We ran optB86b-vdW on In₅SnBiSb₂Te (P1) (remark: doubtful: it includes the strain energy of another functional's geometry) and found that its excess enthalpy over a mechanical mixture of P1 In₅SnSb₃Te and P1 In₅SnBi₃Te is 0.794 meV/atom.
We ran LDA on In₅SnBi₂SbTe (P1) (remark: doubtful: it includes the strain energy of another functional's geometry) and found that its excess enthalpy over a mechanical mixture of P1 In₅SnSb₃Te and P1 In₅SnBi₃Te is 0.474 meV/atom.